DFT results

* an O vacancy holding one H in amorphous InGaZnO4 of low density (5.53 g/cm³), mean over sites: r2SCAN + transition-state theory (remark: a learned potential made the glass; not checked against measurements) log10 of the lowest-barrier hop's rate per second (charge +1, H moves among the metals, at 100 °C) -4.9, log10 of the lowest-barrier hop's rate per second (charge +1, H moves among the metals, at 250 °C) 0.4, log10 of the lowest-barrier hop's rate per second (charge +1, H moves among the metals, at 400 °C) 3.3